With DD-r2SCANH with spin-orbit coupling, we obtain for wurtzite-derived Mg2SbN3 a calculated energy band gap of 3.33 eV.